[r²SCAN+rVV10] (10-14) MnCl2, top Mn atom (originally bonded to 5 Cl) carrying 1 acac (the surface has 1 Cl fewer), cell area 1.58 nm²: Bader charge of the Mn atom = 1.45 e, total Bader charge of the ligands = -0.73 e, outward displacement of the Mn atom = 0.08 Å, length of the Mn atom's shortest bond to the surface = 2.43 Å, number of the Mn atom's remaining bonds to the surface = 4
[r2SCAN] MgO, Mn in an interstitial position (remark: this charge state isn't settled): Bader charge of the Mn atom (defect charge +2) = 1.04 e